Calculated properties

Q: What does ωB97X-D3(BJ) give for gaseous Hf(SiCl3)(NMe2)3⁺ (doublet, rearranged, cation of: tris(dimethylamido)(trichlorosilyl)hafnium)?
A: The interatomic distance d(Hf-Si) is 2.670 Å and the smallest Hf–N separation is 1.979 Å.